Q: What does r2SCAN+SOC give for SrPtCuAs2 (P4/nmm)?
A: The theoretical band gap is 0.00 eV.

Task: estimate the LDA result for neutral V(Ge) in IrGeP (Pmn21) (24-atom cell, from the pure elements) (remark: doubtful: it includes the strain energy of another functional's geometry).
Answer: defect formation energy 2.99 eV

Task: estimate the PBEsol result for a Cs2CuAuBr6(1 0 0) slab (I4/mmm) (3.8 Å film).
Answer: CBM depth below vacuum 5.06 eV

Task: estimate the PBEsol result for neutral H(i) in Ba2Mg2Sb3 (P-1) (28-atom cell).
Answer: theoretical highest occupied to lowest unoccupied eigenvalue gap 0.000 eV

Task: estimate the M06-SX result for neutral V(In) (site 3 of 5) in In5GaP5As (Pmm2) (24-atom cell).
Answer: theoretical maximum gap around the Fermi energy 0.937 eV and theoretical highest occupied to lowest unoccupied eigenvalue gap 0.000 eV

Task: estimate the PBEsol result for Ag3Ga2AlS6 (I-4).
Answer: heat of formation -0.60 eV per atom

Q: What does r2SCAN give for a film with its surfaces parallel to the (001) planes of Ni4Al (about 7 Å thick, with In for the outermost Al) (remark: doubtful: the cells may be in different spin or electronic states, so their differences needn't come from the stated change)?
A: The near-Fermi-level density of states (DOS, window half-width ≈ 0.2 eV) is 1.068 states/eV per atom, the near-EF spin polarization is -59.68 % and the max. atomic spin moment ms is 0.552 μB.

Q: What does HSE06 give for Sr2CuO2ClI (I4mm)?
A: The theoretical band gap is 0.00 eV.

Q: What does PBEsol give for Sr2LaO3 (C2/m)?
A: The near-Fermi-level density of states (DOS, window half-width ≈ 0.4 eV) is 0.255 states/eV per atom.

Q: What does r2SCAN+rVV10 give for MnPbTeO6 (P312) (remark: not the ground state)?
A: The max. atomic spin moment ms is 2.620 μB.

Q: What does PET-OMat-S (machine-learned potential) give for Nb(Hf) in HfRu2FeC (P2/m) (1 in 6)?
A: The substitutional energy is 1.18 eV.

Task: estimate the r2SCAN+SOC result for neutral V(Sn) (site 2 of 2) in La8Sn5Te (I-4) (28-atom cell, from the pure elements) (remark: doubtful: it includes the strain energy of another functional's geometry).
Answer: defect formation energy 3.34 eV